First-principles data

compound & symmetry & functional & mean interatomic distance between vanadium and its 2 nearest neighbouring atoms [angstrom] \\
\hline
VZr$_3$N & C2/m & r²SCAN & 1.974 \\
TiV2SnO & Cmcm & r²SCAN & 2.048 \\